{"compound": "Al1 N1", "system": "Al-site W (W_Al), charge +3, no free-carrier scattering, 1e20 defects/cm³, averaged over directions", "method": "r²SCAN + T-matrix and Boltzmann transport", "remark": "this method missed its lab check on dopants that give free carriers; the defect's scattering is probably a little low", "lattice thermal conductivity κ_L at 300 K including only the force-constant perturbation of the defect [W/(m K)]": 206}
{"compound": "3C-SiC", "space_group": "F-43m, no. 216", "system": "C-site Br (Br_C), charge +3, no free-carrier scattering", "method": "r²SCAN + T-matrix and Boltzmann transport", "remark": "this method missed its lab check on dopants that give free carriers; the defect's scattering is probably a little low; may not be converged in the phonon mesh; rough, as it's largely extrapolated to long waves", "300 K lattice thermal conductivity at a defect density of 1E21 cm-3 [W/(m K)]": 78.8}
{"compound": "monoclinic HfO2", "space_group": "P21/c", "system": "S on O's site, threefold O site, neutral, S relaxed off the site, 1e20 defects/cm³, averaged over directions", "method": "PBEsol (partly with r²SCAN force constants) + T-matrix and Boltzmann transport", "remark": "the same calculation in r2SCAN missed its lab check; the host's anharmonic force constants fit less well than usual", "300 K lattice thermal conductivity with phonon MFPs boundary-limited to 20 nm [W/(m K)]": 4.71, "300 K lattice thermal conductivity with phonon MFPs boundary-limited to 100 nm [W/(m K)]": 7.18, "300 K lattice thermal conductivity with phonon MFPs boundary-limited to 1000 nm [W/(m K)]": 9.98}
{"compound": "Si", "system": "C on a lattice site (C_Si), neutral, 1e20 defects/cm³", "method": "HSE06 (partly with r²SCAN force constants) + T-matrix and Boltzmann transport", "remark": "the same calculation in r2SCAN missed its lab check", "phonon thermal conductivity at 300 K with the defect's mass mismatch but unchanged force constants [W/(m K)]": 155, "lattice thermal conductivity κ_L at 300 K including only the force-constant perturbation of the defect [W/(m K)]": 133}
{"compound": "diamond (C)", "system": "Fe on a lattice site (Fe_C), neutral", "method": "HSE06 (partly with r²SCAN force constants) + T-matrix and Boltzmann transport", "remark": "the same calculation in r2SCAN missed its lab check; rough, as it's largely extrapolated to long waves; from a small supercell, whose images affect the defect strongly", "300 K lattice thermal conductivity at a defect density of 1E21 cm-3 [W/(m K)]": 221}
{"compound": "beta-Ga2O3", "space_group": "C2/m", "system": "N on O's site, threefold (two tetrahedral Ga neighbors) O site, charge +1, N relaxed off the site, no free-carrier scattering, 1e20 defects/cm³, averaged over directions", "method": "r²SCAN + T-matrix and Boltzmann transport", "remark": "this method missed its lab check on dopants that give free carriers", "phonon thermal conductivity at 300 K with the defect's mass mismatch but unchanged force constants [W/(m K)]": 18.7}
{"compound": "beta-Si3N4", "space_group": "P63/m, no. 176", "system": "Si-site Zn (Zn_Si), charge -2, no free-carrier scattering, 1e20 defects/cm³, averaged over directions", "method": "r²SCAN + T-matrix and Boltzmann transport", "remark": "this method missed its lab check on dopants that give free carriers; the defect's scattering is probably a little low; may not be converged in the phonon mesh; this method makes the pure crystal's conductivity far too high", "300 K lattice thermal conductivity with phonon MFPs boundary-limited to 20 nm [W/(m K)]": 16.4, "300 K lattice thermal conductivity with phonon MFPs boundary-limited to 100 nm [W/(m K)]": 29.0, "300 K lattice thermal conductivity with phonon MFPs boundary-limited to 1000 nm [W/(m K)]": 47.4}
{"compound": "Ga1 In1 O4 Zn1", "space_group": "R3m, no. 160", "system": "Ga-site Ti (Ti_Ga), ordered model, charge +1, no free-carrier scattering, 1e20 defects/cm³", "method": "PBEsol (partly with r²SCAN force constants) + T-matrix and Boltzmann transport", "remark": "the same calculation in r2SCAN missed its lab check on dopants that give free carriers; the defect's scattering is probably a little low; the real, disordered material conducts heat much less well", "κ_L (⊥ c, 300 K) [W/(m K)]": 24.7, "c-axis lattice thermal conductivity κ_L at 300 K [W/(m K)]": 18.2}
{"compound": "Ga1 N1", "system": "Ga-site Sc (Sc_Ga), neutral, averaged over directions", "method": "PBEsol (partly with r²SCAN force constants) + T-matrix and Boltzmann transport", "remark": "the same calculation in r2SCAN missed its lab check; from a small supercell, whose images affect the defect strongly", "300 K lattice thermal conductivity at a defect density of 1E17 cm-3 [W/(m K)]": 224, "phonon thermal conductivity at 300 K and a defect density of 1 × 10¹⁸ cm⁻³ [W/(m K)]": 223, "lattice thermal conductivity κ_l (300 K, 1e19 defects/cm³) [W/(m K)]": 215, "lattice thermal conductivity (LTC) with 1 × 10^20 defects/cm^3 at T = 300 K [W/(m K)]": 165, "300 K lattice thermal conductivity at a defect density of 1E21 cm-3 [W/(m K)]": 68.7}
{"compound": "Mg1 O1", "system": "interstitial H (H_i), charge -1, no free-carrier scattering, 1e20 defects/cm³", "method": "HSE06 (partly with r²SCAN force constants) + T-matrix and Boltzmann transport", "remark": "the same calculation in r2SCAN missed its lab check on dopants that give free carriers; the defect's scattering is probably a little low", "κ_L (300 K, massless defect, IFC perturbation only) [W/(m K)]": 41.3}
{"compound": "O1 Zn1", "system": "Zn-site Be (Be_Zn), neutral, 1e20 defects/cm³, averaged over directions", "method": "HSE06 (partly with r²SCAN force constants) + T-matrix and Boltzmann transport", "remark": "the same calculation in r2SCAN missed its lab check", "300 K lattice thermal conductivity with phonon MFPs boundary-limited to 20 nm [W/(m K)]": 9.67, "300 K lattice thermal conductivity with phonon MFPs boundary-limited to 100 nm [W/(m K)]": 18.6, "300 K lattice thermal conductivity with phonon MFPs boundary-limited to 1000 nm [W/(m K)]": 31.7}
{"compound": "bixbyite In2O3", "space_group": "Ia-3, no. 206", "system": "In-site Al (Al_In), S6-symmetric In site, charge +2, no free-carrier scattering, 1e20 defects/cm³", "method": "r²SCAN + T-matrix and Boltzmann transport", "remark": "this method missed its lab check on dopants that give free carriers", "phonon thermal conductivity at 300 K with the defect's mass mismatch but unchanged force constants [W/(m K)]": 12.9}
{"compound": "corundum (Al2O3)", "system": "Al-site P (P_Al), neutral, 1e20 defects/cm³, averaged over directions", "method": "HSE06 (partly with r²SCAN force constants) + T-matrix and Boltzmann transport", "remark": "the same calculation in r2SCAN missed its lab check", "phonon thermal conductivity at 300 K with the defect's mass mismatch but unchanged force constants [W/(m K)]": 37.2, "lattice thermal conductivity κ_L at 300 K including only the force-constant perturbation of the defect [W/(m K)]": 30.3}
{"compound": "c-BN", "system": "interstitial As (As_i), charge -1, no free-carrier scattering", "method": "r²SCAN + T-matrix and Boltzmann transport", "remark": "this method missed its lab check on dopants that give free carriers; the defect's scattering is probably a little low", "300 K lattice thermal conductivity at a defect density of 1E17 cm-3 [W/(m K)]": 809, "phonon thermal conductivity at 300 K and a defect density of 1 × 10¹⁸ cm⁻³ [W/(m K)]": 767, "lattice thermal conductivity κ_l (300 K, 1e19 defects/cm³) [W/(m K)]": 577, "lattice thermal conductivity (LTC) with 1 × 10^20 defects/cm^3 at T = 300 K [W/(m K)]": 257}
{"compound": "monoclinic ZrO2", "system": "Zr-site C (C_Zr), neutral, C relaxed off the site, like an interstitial beside a vacancy, averaged over directions", "method": "HSE06 (partly with r²SCAN force constants) + T-matrix and Boltzmann transport", "remark": "the same calculation in r2SCAN missed its lab check; the host's anharmonic force constants fit less well than usual", "300 K lattice thermal conductivity at a defect density of 1E17 cm-3 [W/(m K)]": 11.1, "phonon thermal conductivity at 300 K and a defect density of 1 × 10¹⁸ cm⁻³ [W/(m K)]": 11.0, "lattice thermal conductivity κ_l (300 K, 1e19 defects/cm³) [W/(m K)]": 10.7, "lattice thermal conductivity (LTC) with 1 × 10^20 defects/cm^3 at T = 300 K [W/(m K)]": 8.42, "300 K lattice thermal conductivity at a defect density of 1E21 cm-3 [W/(m K)]": 4.21}
{"compound": "zinc-blende GeSi", "space_group": "F-43m, no. 216", "system": "Si-site vanadium, ordered model, charge -1, 2 unpaired electrons, no free-carrier scattering", "method": "r²SCAN + T-matrix and Boltzmann transport", "remark": "this method missed its lab check on dopants that give free carriers; leaves out scattering by the defect's spin or reorientation; the real, disordered material conducts heat much less well", "300 K lattice thermal conductivity at a defect density of 1E17 cm-3 [W/(m K)]": 127, "phonon thermal conductivity at 300 K and a defect density of 1 × 10¹⁸ cm⁻³ [W/(m K)]": 123, "lattice thermal conductivity κ_l (300 K, 1e19 defects/cm³) [W/(m K)]": 99.9, "lattice thermal conductivity (LTC) with 1 × 10^20 defects/cm^3 at T = 300 K [W/(m K)]": 51.2, "300 K lattice thermal conductivity at a defect density of 1E21 cm-3 [W/(m K)]": 19.0}
{"compound": "Al1 As1", "system": "Al-site P (P_Al), charge +2, no free-carrier scattering", "method": "PBEsol (partly with r²SCAN force constants) + T-matrix and Boltzmann transport", "remark": "the same calculation in r2SCAN missed its lab check on dopants that give free carriers; the defect's scattering is probably a little low", "300 K lattice thermal conductivity at a defect density of 1E17 cm-3 [W/(m K)]": 70.5, "phonon thermal conductivity at 300 K and a defect density of 1 × 10¹⁸ cm⁻³ [W/(m K)]": 70.0, "lattice thermal conductivity κ_l (300 K, 1e19 defects/cm³) [W/(m K)]": 65.9, "lattice thermal conductivity (LTC) with 1 × 10^20 defects/cm^3 at T = 300 K [W/(m K)]": 46.3, "300 K lattice thermal conductivity at a defect density of 1E21 cm-3 [W/(m K)]": 21.3}
{"compound": "As1 Ga1", "system": "interstitial P (P_i), charge +1, no free-carrier scattering, 1e20 defects/cm³", "method": "HSE06 (partly with r²SCAN force constants) + T-matrix and Boltzmann transport", "remark": "the same calculation in r2SCAN missed its lab check on dopants that give free carriers; the defect's scattering is probably a little low; from a small supercell, whose images affect the defect strongly", "κ_L (300 K, massless defect, IFC perturbation only) [W/(m K)]": 18.4}
{"compound": "c-BAs", "system": "interstitial Na (Na_i), charge +1, no free-carrier scattering, 1e20 defects/cm³", "method": "PBEsol (partly with r²SCAN force constants) + T-matrix and Boltzmann transport", "remark": "the same calculation in r2SCAN missed its lab check on dopants that give free carriers", "300 K lattice thermal conductivity with phonon MFPs boundary-limited to 20 nm [W/(m K)]": 17.2, "300 K lattice thermal conductivity with phonon MFPs boundary-limited to 100 nm [W/(m K)]": 44.0, "300 K lattice thermal conductivity with phonon MFPs boundary-limited to 1000 nm [W/(m K)]": 94.3}
{"compound": "Ge", "system": "N on a lattice site (N_Ge), charge -1, no free-carrier scattering, 1e20 defects/cm³", "method": "HSE06 (partly with r²SCAN force constants) + T-matrix and Boltzmann transport", "remark": "the same calculation in r2SCAN missed its lab check on dopants that give free carriers; from a small supercell, whose images affect the defect strongly; the force constants are rough", "phonon thermal conductivity at 300 K with the defect's mass mismatch but unchanged force constants [W/(m K)]": 57.4, "lattice thermal conductivity κ_L at 300 K including only the force-constant perturbation of the defect [W/(m K)]": 44.9}